DFT results

KFe4AsTe3 in Amm2, no. 38 / r2SCAN linear response, mean field / mean-field Néel temperature by linear response: 1576 K
ZnCoSe2 in I-42d, no. 122, transition: Néel / PBE+U linear response, mean field / mean-field Néel temperature by linear response: 253 K
BaFe2OS2 in Pmmn, no. 59, transition: Néel / r2SCAN linear response, mean field / mean-field Néel temperature by linear response: 849 K
AgPdF3 in Pm-3m, no. 221 / r2SCAN linear response, mean field / mean-field Néel temperature by linear response: 1142 K
K2CuBr2Cl2 in Cmmm, no. 65 / r2SCAN linear response, mean field / mean-field Néel temperature by linear response: 54 K
LiRuO3 in R32, no. 155 / r2SCAN linear response, mean field / mean-field Néel temperature by linear response: 1036 K
MnTe in P4/nmm, no. 129, transition: Néel / r2SCAN linear response, mean field / mean-field Néel temperature by linear response: 1027 K
Fe3RhF12 in R-3c, no. 167, transition: Néel / r2SCAN+U linear response / mean-field Néel temperature by linear response: 343 K / Curie-Weiss temperature by linear response: -301 K / magnon bandwidth by linear response: 37 meV / magnon speed by linear response: 12.7 km/s
L10 MnPt, transition: Néel / r2SCAN linear response, mean field / mean-field Néel temperature by linear response: 1145 K
Ba2HfReO6 in P4/mmm, transition: Néel / r2SCAN linear response, mean field / mean-field Néel temperature by linear response: 1213 K
VO in C2/m, no. 12, transition: Néel / PBE+U linear response, mean field / mean-field Néel temperature by linear response: 1182 K
K2Ca2CuO2(CO3)2 in Ccce, no. 68 / r2SCAN linear response, mean field / mean-field Néel temperature by linear response: 429 K
CoFeF6 in P2_1/c, no. 14 / r2SCAN linear response, mean field / mean-field Néel temperature by linear response: 601 K
K3Fe2Cl9 in C2, transition: Néel / r2SCAN linear response, mean field / mean-field Néel temperature by linear response: 265 K
Ba4Fe6O13 in I-43m, no. 217 / r2SCAN linear response, mean field / mean-field Néel temperature by linear response: 1532 K
K2ReBr2Cl4 in I4/mmm, no. 139, transition: Néel / PBE linear response, mean field / mean-field Néel temperature by linear response: 61 K